At the SevenNet-l3i5 (machine-learned potential) level, a Hf1 Mo1 N2(11-20) slab [P-6m2] (slab thickness = 6.0 Å) shows a surface energy of 1.69 J/m2.

At the PBE level, the (010) surface of HfTiSi4 [Amm2] (7.2 Å film) shows a surface energy of 1.90 J/m2.

At the PBE level, a Co2 Ni1 Si6(001) slab [Immm] (slab thickness = 11.2 Å) (remark: doubtful: it includes the strain energy of another functional's geometry) shows a surface energy of 1.60 J/m2.

At the PBE level, the (100) surface of Al2GaPAs2 [Imm2] (4.0 Å film) (remark: doubtful: it includes the strain energy of another functional's geometry) shows a surface energy of 0.56 J/m2.

At the MACE-MPA-0 (machine-learned potential) level, the (11-20) surface of Al2PAs [P3m1] (15.7 Å film) shows a surface energy of 0.64 J/m2.

At the LDA (VWN) level, an Au3 Li2 Sn1(010) slab [C2/m] (slab thickness = 8.4 Å) (remark: doubtful: it includes the strain energy of another functional's geometry) shows a surface energy of 0.94 J/m2.

At the PBEsol level, a CaF2-type CoSi2(110) slab (slab thickness = 7.5 Å) shows a surface energy of 1.98 J/m2.

At the PET-OMat-S (machine-learned potential) level, a Cd1 Pb1 Se1 Te1(11-20) slab [R3m] (slab thickness = 6.4 Å) shows a surface energy of 0.15 J/m2.